[PBEsol on HSE06 geometries] HfZrO4 (space group Pc), F on O's site next to F on O's site, polar orthorhombic phase, Hf and Zr in alternate (001) planes, charge +1, spin 1/2, on the O site with 1 Hf and 2 Zr at a mean 2.11 Å and the O site with 2 Hf and 1 Zr at a mean 2.11 Å, about C1 symmetry, nucleus: Zr with 7 O at 2.06 to 2.26 Å, 3.42 Å from the atom with the most spin (remark: this charge is never the stable one): Voronoi spin population of the atom = 0.035 electrons
[r²SCAN+rVV10//rev-vdW-DF2] the reaction HCHO* → CH2* + O* on Ru(0001) precovered with 3.1 Me-amd per nm², 1.59 nm² cell, Me-amd: N,N'-dimethylacetamidinate (remark: not checked against measurements): ΔE of reaction with adsorbates at infinite separation = -1.18 eV
[HSE06] aluminum nitride, zirconium–beryllium complex (Zr_Al–Be_Al), charge +1, spin 1/2, about C1 symmetry, nucleus: N with 4 Al at 1.89 to 1.90 Å, 2.87 Å from the atom with the most spin: ¹⁴N HFC principal value A_ii (lowest in magnitude) = 1.18 MHz, ¹⁴N principal hyperfine coupling constant (middle by magnitude) = 1.22 MHz, largest-magnitude principal value of the ¹⁴N hyperfine tensor = 9.05 MHz, core-polarization contribution to the ¹⁴N isotropic hyperfine coupling constant = -2.45 MHz
[r²SCAN+rVV10] ZB Zn₀.₆₇Mg₀.₃₃O containing indium dopants on 8.33% of cation sites and compensating cation vacancies at a site fraction of 4.17%, cell and ions relaxed to zero stress, single Zn₂₆Mg₁₆In₄O₄₈ SQS cell: average QTAIM atomic charge of Zn = 1.27 e, average QTAIM atomic charge of Mg = 1.73 e, average QTAIM atomic charge of In = 1.81 e, average QTAIM atomic charge of O = -1.41 e
[LAK on r²SCAN geometries] a-InZnO (In:Zn = 1:2), O atom (bonded to 1 In and 3 Zn at 1.96 to 2.23 Å), pristine, quenched model 5 (remark: such values missed their lab check; a learned potential made the glass): ¹⁷O C_Q = 3.66 MHz
[r2SCAN] amorphous multicomponent oxide with In, Ga and Zn cations in a mole ratio of 3:2:1, In atom (bonded to 6 O; 3.64 Å from the defect) at an O vacancy holding one H (charge +1; as H on metal; the missing O was bonded to 1 In, 1 Ga and 1 Zn; nearest metals Ga at 1.8 Å, In at 2.1 Å, Zn at 2.3 Å, Ga at 3.1 Å and In at 3.7 Å) (remark: not checked against measurements; a learned potential made the glass; without the cell's charged background, about 0.2 eV higher per unit of positive charge; with the core hole its sign may differ): initial-state In 1s core-level shift (CLS) from the mean In binding energy in the defect-free film = 0.27 eV, In 1s binding energy shift in the initial-state approximation, relative to the same atom without the defect = 0.18 eV
[rev-vdW-DF2] adsorbed AlClI₂ on θ-CuAl₂(101) with mixed Al/Cu termination (remark: some starts fell apart, so it may be short-lived): change in zero-point vibrational energy (ZPVE) upon adsorption = 0 eV, net QTAIM charge on the adsorbate = -0.28 e, adsorbate-induced work function change, one adsorbate per 1.41 nm² = 0.32 eV, highest harmonic vibrational frequency of the adsorbate = 489 1/cm
[r²SCAN+rVV10] As₂Se₃ in non-crystalline form, one triplet O2 molecule, one amorphous cell, at the diffusion path's bottleneck, nearest atom 1.95 Å from its center in the gas-free matrix, minimum penetrant–matrix distance O–As 2.74 Å (remark: not checked against measurements; a learned potential made the glass; the search can miss sites where the gas takes an electron or reacts; the top is approximate, as no saddle converged): activation energy of permeability (peak of the lowest-barrier path across the glass, gas-phase reference) = 0.67 eV, energy barrier for diffusion along the easiest path through the glass (highest point minus lowest-energy site) = 0.85 eV, ΔZPE (permeation barrier) = 0.02 eV
[rev-vdW-DF2] Rh adatom on O-precovered Rh(211) (15.0 O/nm²), simulation cell of 1.07 nm² in the surface plane (remark: the surface itself rearranges; the layer rearranges into a higher form than its reference, and a lower one may exist; the search may have missed a lower arrangement of the layer): net QTAIM charge on the adsorbate = 0.82 e, change in work function due to adsorption = 0.05 eV, highest harmonic vibrational frequency of the adsorbate = 272 1/cm
[PBEsol + transition-state theory with r²SCAN vibrations] AlIr (space group Pm3̄m), stoichiometric composition (remark: the same calculation in r2SCAN missed its lab check on diffusion in compounds; pairs of vacancies form at almost no cost in this crystal; a lower path may exist): activation energy for net-transport (non-tracer) diffusion of whole formula units at 300 °C = 3.34 eV, common logarithm of the net-transport formula-unit diffusivity (not a tracer diffusivity) in cm²/s at 100 °C = -47.7, common logarithm of the net-transport formula-unit diffusivity (not a tracer diffusivity) in cm²/s at 300 °C = -32.0, common logarithm of the net-transport formula-unit diffusivity (not a tracer diffusivity) in cm²/s at 400 °C = -27.6, Arrhenius prefactor of the formula-unit diffusivity for net mass transport, non-tracer = 0.002 cm²/s
[PBEsol ΔSCF on r²SCAN+rVV10 geometries] hydroxylated (1̄11) surface of monoclinic HfO₂ (2.3 terminal OH/nm², 2.3 bridging OH/nm², 2.3 H₂O/nm²), F atom (bonded to Hf of the surface; accepting 2 H bonds from O) of reacted HF (split into F (on Hf) and H (on O)), 0.76 nm⁻² coverage (remark: its lab check passed, but had no case like this; other products may be lower): E_B(F 1s) (adsorbate-free surface E_vac = 0, calibrated to one experimental line) = 689.46 eV
[DD-RSH-CAM] silicon carbodiimide nitride (space group Aea2), silicon-site platinum (Pt_Si) (remark: the carriers may be the host's own; a charge may not be stable): lowest value of q among the stable charge states = -4 e
[PBEsol] polar orthorhombic (Pca21) HfO₂ with Ce on 12.5% of the cation sites, (001) film, -2% biaxial strain, one Hf₂₈Ce₄O₆₄ SQS, lowest-barrier unconstrained switching path found, 32 f.u. (remark: not checked against measurements): barrier height for polarization switching = 40.8 meV per formula unit
[optB88-vdW//rev-vdW-DF2] dissociation of adsorbed B2 into 2 adsorbed B atoms on Co/Si-terminated CoSi(100) (remark: the same calculation in rev-vdW-DF2 missed its lab check; the surface itself rearranges; the saddle has no imaginary mode on a rigid slab; the top lies below the separated reactants or products): energy barrier for the surface reaction from the adsorbed initial state = 1.51 eV
[r2SCAN] a-InGaO (In:Ga = 3:1), O atom (bonded to 3 In and 1 Ga; 3.50 Å from the defect) at an O vacancy (charge 0; the missing O was bonded to 3 In; nearest metals In at 1.6 Å, In at 2.2 Å, In at 2.6 Å, In at 2.8 Å and Ga at 3.0 Å) (remark: such values missed their lab check; a learned potential made the glass): ¹⁷O C_Q = 2.01 MHz, quadrupolar asymmetry parameter η_Q = 0.77
[r2SCAN] CuAu-type GaInAs₂, tin–carbon complex (Sn_In–C_As), ordered alloy, ground-state structure in each charge state (remark: not checked against measurements): relaxation volume of the defect with charge 0 = -29.0 Å3, formation energy sensitivity to equibiaxial tensile strain in the (001) plane for the defect with charge 0, ∂E_form/∂ε = 108 meV/%, lower limit over orientations of the formation energy vs. tensile strain slope, [100] uniaxial stress in the tetragonal setting, charge 0 = 44 meV/%, max. dE_f/dε over orientations (uniaxial stress ∥ [100], tetragonal cell, tensile ε > 0, q = 0) = 62 meV/%
[ωB97X-D3(BJ)] the transition state of the gas-phase ligand exchange Pt(CH2CHCH2)2 + SiCl(CH3)3 → Pt(CH2CHCH2)Cl + Si(CH2CHCH2)(CH3)3, singlet path, step 1 of 2: imaginary-mode wavenumber (magnitude) = 84 1/cm, Pt–Si bond length (additional bond between the reactants) = 2.63 Å, MBO of the extra Pt–Si bond between the two reactants = 0.37, Hirshfeld partial charge summed over the first reactant's atoms = 0.02 e
[r2SCAN] BTO (space group P4mm), cleavage fracture on (101) planes, tetragonal perovskite structure, fracture between layers 0.05 Å apart, O on both new surfaces (remark: in r2SCAN the structure is unstable, or nearly so, even before it's strained): rigid decohesion energy at an opening of 0.15 Å = 0.101 J/m2, rigid decohesion energy at an opening of 0.3 Å = 0.347 J/m2, rigid decohesion energy at an opening of 0.45 Å = 0.670 J/m2, rigid decohesion energy at an opening of 0.6 Å = 1.024 J/m2, rigid decohesion energy at an opening of 0.8 Å = 1.495 J/m2, rigid decohesion energy at an opening of 1.05 Å = 2.031 J/m2
[r2SCAN] Si (space group Fd-3m), interstitial Ru at the 90° Shockley partial, Burgers vector 1/6⟨112⟩, line along ⟨110⟩, glide plane (111), core structure: glide set, with the double-period reconstruction, one defect per 15.4 Å of line: Ru nearest-neighbour distance at the dislocation core (q = 0) = 2.26 Å, net atomic charge of Ru at the dislocation core from Löwdin population analysis, charge state 0 = 0.04 e, distance from the dislocation core center to the most stable site, q = 0 = 3.4 Å, excess Voronoi volume of its most stable site in the clean dislocation core, for charge state 0 = 3.2 %
[r²SCAN+rVV10] a shorted capacitor of tetragonal (P42/nmc) ZrO2 (100) between Ru(0001) electrodes, 8 cation planes thick, clamped to the polar phase's lattice, pseudocubic indices, fourfold axis in the plane along the polar phase's long axis, hcp Ru strained to fit the film, abrupt single-domain model, at the wider of its two interfaces (remark: not checked against measurements; the electrode is strained by up to 5.5%; the film's middle turned polar; the film reconstructed here): distance along the interface normal from the film's last cations to the 1st electrode layer = 2.95 Å, corrugation of the electrode plane nearest the film = 0.24 Å, QTAIM charge per unit area on the closer half of the electrode = 0.52 e/nm², mean QTAIM charge of the outermost O atoms in the film = -1.21 e, max. height of film O above the film's terminating cation layer = 1.11 Å
[rev-vdW-DF2//r²SCAN+rVV10] H-terminated Ge(110) with one H per top-layer Ge atom, etch step (*Ge)(*GeH)GeBr2 + Br(g) → (*GeH)GeBr3 + *Ge• (Br• breaking the Ge-Ge back bond; once the site has reacted with 1 HBr), lateral cell area of 1.36 nm² (remark: not checked against measurements; without the halogen atom's spin-orbit coupling): reaction energy from the separated reactants to the product = -2.39 eV
[r²SCAN+rVV10//rev-vdW-DF2] the reaction Mo(PF3)6* → Mo(PF3)5* + PF3* on Mo(110) precovered with 4.6 H per nm², 1.75 nm² cell (remark: the same calculation in rev-vdW-DF2 missed its lab check on clean surfaces' barriers; a ligand is bound by another atom than usual; only an estimate, as no saddle converged): energy barrier for the surface reaction from the adsorbed initial state = 0.20 eV
[r²SCAN+rVV10] hydroxylated α-cristobalite SiO₂(101) with 4.9 single silanols per nm², reaction O-MoCl4* + H2O2 → O-MoCl3(OOH)* + HCl (co-reactant's ligand exchange; following O-H* + MoCl5 → O-MoCl4* + HCl; the grafted Mo is bonded to one O of the surface), 1.63 nm² slab cell (remark: this method missed its lab check on barriers; a lower path may exist; the saddle may be that of another motion): activation barrier from the adsorbed state = 0.85 eV, ΔE_TS with reactants at infinite separation as reference = -0.30 eV
[TASK on r²SCAN geometries] arsenic-doped diamond (Fd-3m, 1.56% of C sites substituted, 2.8×10²¹ cm⁻³), periodic neutral impurities, r2SCAN lattice of the undoped host, spin-orbit coupling neglected (remark: not checked against measurements): doped-to-undoped band velocity ratio at the Fermi surface, corrected for supercell band folding = 0.96, spectral weight of the band crossing E_F after unfolding = 95 %, projection of the band onto As atoms at the Fermi surface = 7.6 %, site-projected band weight at the Fermi surface (replaced atom, before doping) = 1.6 %